First-principles data

With LDA, we obtain for monoclinic RhCu2Zn5 (space group C2/m, no. 12) a density of states within about 0.4 eV of the Fermi level of 0.282 states/eV per atom.
Calculations on Ag substituting for Ti in Hf3Ti2C5 (space group C2/m) (1 in 6) with GGA-PBEsol yield a density of states within about 0.4 eV of the Fermi level of 0.259 states/eV per atom.
Calculations on a Zn atom occupying an Ag lattice site (next to 6 Ag and 6 Al) in rhombohedral NiAg2Al5 (space group R3m, no. 160) (on 1 of 8 sublattice sites) with r²SCAN+SOC yield a density of states within about 0.4 eV of the Fermi level of 0.407 states/eV per atom.
Calculations on rhombohedral InSb3SeTe5 (space group R3m, no. 160) with rev-vdW-DF2 yield a density of states within about 0.4 eV of the Fermi level of 0.185 states/eV per atom.
Calculations on a Zn atom occupying an Al lattice site in tetragonal TaIrAl2 (space group P4/mmm, no. 123) (on 1 of 16 sublattice sites) with HSE yield a density of states within about 0.4 eV of the Fermi level of 0.192 states/eV per atom.
With r²SCAN, we obtain for monoclinic Ta7MoSi4 (space group C2, no. 5) (pair in the middle configuration) a density of states within about 0.4 eV of the Fermi level of 0.576 states/eV per atom and an interaction energy of the pair (negative for attraction) of -0.058 eV.
With optB86b-vdW, we obtain for a neutral La vacancy (next to 6 B, 2 La and 12 Ni) in LaNi3GaB (space group P-31m) (36-atom cell) a density of states within about 0.4 eV of the Fermi level of 0.491 states/eV per atom.
Calculations on monoclinic PdNi2Se2 (space group C2/m, no. 12) with HSE yield a density of states within about 0.4 eV of the Fermi level of 0.498 states/eV per atom.
With r²SCAN+SOC, we obtain for orthorhombic Zr2Zn3Al3 (space group Pmmm, no. 47) a density of states within about 0.4 eV of the Fermi level of 0.274 states/eV per atom.
With r²SCAN, we obtain for hexagonal MgScAu2Si2 (space group P-6m2, no. 187) a density of states within about 0.4 eV of the Fermi level of 0.296 states/eV per atom.
With HISS+SOC, we obtain for TaB (space group Cmcm) a density of states within about 0.4 eV of the Fermi level of 0.150 states/eV per atom.
Calculations on an Al atom occupying a B lattice site in trigonal SrPt2B (space group P3212, no. 153) (on 1 of 9 sublattice sites) with HSE yield a density of states within about 0.4 eV of the Fermi level of 0.307 states/eV per atom.
With GGA-PBEsol, we obtain for Sr2Ag3Zn4Sn (space group C222) a density of states within about 0.4 eV of the Fermi level of 0.449 states/eV per atom.
With HISS, we obtain for As substituting for Si in Lu5Si3 (space group P63/mcm) (8.33% As) a density of states within about 0.4 eV of the Fermi level of 0.377 states/eV per atom.
With r²SCAN+SOC, we obtain for monoclinic Sr3Ag8In3 (space group C2/m, no. 12) a density of states within about 0.4 eV of the Fermi level of 0.432 states/eV per atom.
With optPBE-vdW, we obtain for trigonal Pd2Ga2Al (space group P-3m1, no. 164) a density of states within about 0.4 eV of the Fermi level of 0.268 states/eV per atom.
Calculations on Pb substituting for Tl in Tl2TcF6 (space group P-3m1) (1 in 6) with r²SCAN (remark: doubtful: the average over energy may be far from the value at the Fermi level itself, and can even change the other way) yield a density of states within about 0.4 eV of the Fermi level of 0.921 states/eV per atom.
With GGA-PBEsol, we obtain for cubic FeSi (iron monosilicide) (space group Pm-3m, no. 221) a density of states within about 0.4 eV of the Fermi level of 0.486 states/eV per atom.
Calculations on Zr substituting for Nb (site 1 of 5) in Nb14ZnSn (space group P4/mmm) (1 in 28) with HSE yield a density of states within about 0.4 eV of the Fermi level of 0.860 states/eV per atom.
With r²SCAN, we obtain for monoclinic In5Sn6 (space group C2/m, no. 12) a density of states within about 0.4 eV of the Fermi level of 0.427 states/eV per atom, a shear modulus (Hill average) of 15.61 GPa, a Young's modulus (Hill average) of 41.89 GPa, a Poisson's ratio (Hill average) of 0.341, a longitudinal speed of sound in a polycrystal of 3.052 km/s and a transverse speed of sound in a polycrystal of 1.498 km/s.
Calculations on a neutral missing Fe atom in orthorhombic TiFeSi (space group Pnma, no. 62) (supercell size: 24 atoms) with HSEsol yield a density of states within about 0.4 eV of the Fermi level of 0.296 states/eV per atom.
Calculations on a Nb atom occupying a Ti lattice site (next to 10 Au) in tetragonal Ti3Au5 (space group P4/mmm, no. 123) (8.33% Nb substitution) with GGA-PBEsol yield a density of states within about 0.4 eV of the Fermi level of 0.852 states/eV per atom, a spin polarisation near the Fermi level of 2.43 %, a net spin moment of the cell of 1.42 μB and a largest spin moment on one atom of 0.347 μB.
Calculations on a Mn atom occupying a Ni lattice site (site 4 of 5) in trigonal Co2Pd7Ni5 (space group P3m1, no. 156) (6.67% Mn substitution) with GGA-PBEsol yield a density of states within about 0.4 eV of the Fermi level of 1.357 states/eV per atom, a spin polarisation near the Fermi level of -54.36 %, a net spin moment of the cell of 31.26 μB and a largest spin moment on one atom of 3.456 μB.
With r²SCAN, we obtain for a neutral missing Ir atom in rhombohedral IrNiGe2Si2 (space group R-3m, no. 166) (supercell size: 24 atoms) a density of states within about 0.4 eV of the Fermi level of 0.311 states/eV per atom.
With GGA-PBEsol, we obtain for a neutral O interstitial in TaSn2 (space group P3112) (27-atom cell) a density of states within about 0.4 eV of the Fermi level of 0.413 states/eV per atom.
Calculations on a Ge atom occupying a Zn lattice site in tetragonal spinel ZnV2O4 (on 1 of 4 sublattice sites) with HSE (remark: not the ground state) yield a density of states within about 0.4 eV of the Fermi level of 0.007 states/eV per atom, a net spin moment of the cell of 16 μB and a largest spin moment on one atom of 1.664 μB.
Calculations on a Ge atom occupying an O lattice site in rhombohedral Fe2O3 (iron(III) oxide) (space group R-3c, no. 167) (on 1 of 24 sublattice sites) with GGA-PBEsol yield a density of states within about 0.4 eV of the Fermi level of 0.773 states/eV per atom, a spin polarisation near the Fermi level of -41.85 %, a net spin moment of the cell of 35.39 μB and a largest spin moment on one atom of 3.283 μB.
With HSE, we obtain for Bi on a lattice site in W (tungsten) (on 1 of 32 sublattice sites) a density of states within about 0.4 eV of the Fermi level of 0.344 states/eV per atom.
With HSE, we obtain for a neutral missing Al atom (site 1 of 3) in tetragonal ordered BaAl2Si1.5Ge0.5 (space group P-4m2, no. 115) (supercell size: 30 atoms) a density of states within about 0.4 eV of the Fermi level of 0.237 states/eV per atom.
With OFR2, we obtain for a neutral missing N atom in hexagonal ordered Sc1.5Al0.5N (space group P63/mmc, no. 194) (supercell size: 48 atoms) a density of states within about 0.4 eV of the Fermi level of 0.393 states/eV per atom.
With GGA-PBEsol, we obtain for a neutral missing Sn atom in trigonal La3IrNi2Sn3 (space group P31m, no. 157) (supercell size: 27 atoms) a density of states within about 0.4 eV of the Fermi level of 0.588 states/eV per atom.
Calculations on a W atom occupying a Nb lattice site (next to 8 Mo and 6 Nb) in trigonal Nb4Mo5 (space group P-3m1, no. 164) (on 1 of 16 sublattice sites) with GGA-PBEsol yield a density of states within about 0.4 eV of the Fermi level of 0.546 states/eV per atom.